Within r2SCAN meta-GGA, a neutral Ti vacancy (VTi) in C3Nb5Ti in R3 (36-atom cell) is found to have a density of states within about 0.4 eV of the Fermi level of 0.566 states/eV per atom.
Cd substituting for Mg (14-fold site) in Mg3La4Ge in P4/mmm (1 in 12) was studied in r2SCAN+SOC, where its density of states within about 0.4 eV of the Fermi level equals 0.904 states/eV per atom.
Within BLYP, IrSiTi in Pnma (remark: doubtful: the average over energy may be far from the value at the Fermi level itself, and can even change the other way) is found to have a density of states within about 0.4 eV of the Fermi level of 0.668 states/eV per atom.
4Hc-tantalum(IV) selenide was studied in rMS-RPBEl, where its density of states within about 0.4 eV of the Fermi level equals 0.647 states/eV per atom.
A neutral Nb vacancy (VNb) in N4NbTi4 in I4/m (36-atom cell) was studied in HSE06 hybrid DFT, where its density of states within about 0.4 eV of the Fermi level equals 0.298 states/eV per atom.
Within DFT (PBEsol), W on the Ta site (WTa) in C3Cr2Ta2 in P-1 (1 in 10) is found to have a density of states within about 0.4 eV of the Fermi level of 0.510 states/eV per atom.
Within HSE06 hybrid DFT, Nb3V4Sn2 in P-3m1 (remark: doubtful: a missing or small moment may come from starting with too little spin, or none) is found to have a density of states within about 0.4 eV of the Fermi level of 0.736 states/eV per atom.
Ag on the Tl site (AgTl) in CHf2Tl in P6_3/mmc (1 in 8) was studied in rMS-RPBEl, where its density of states within about 0.4 eV of the Fermi level equals 0.366 states/eV per atom.
As on the Fe site (AsFe) in Heusler Co2FeGe (1 in 8) was studied in r2SCAN meta-GGA, where its density of states within about 0.4 eV of the Fermi level equals 0.270 states/eV per atom, its net spin moment of the cell equals 45 μB and its largest spin moment on one atom equals 3.164 μB.
Within r2SCAN meta-GGA, HfPd6Ta in P6_3/mmc is found to have a density of states within about 0.4 eV of the Fermi level of 0.309 states/eV per atom.
Within BEEF-vdW, Ni4Pd3PtSi8 in Pm is found to have a density of states within about 0.4 eV of the Fermi level of 0.275 states/eV per atom.
Ni on the Fe site (NiFe) in Fe3Sn in P6_3/mmc (1 in 18) was studied in DFT (PBEsol), where its density of states within about 0.4 eV of the Fermi level equals 0.805 states/eV per atom, its spin polarisation near the Fermi level equals -30.05 %, its net spin moment of the cell equals 37.5 μB and its largest spin moment on one atom equals 2.248 μB.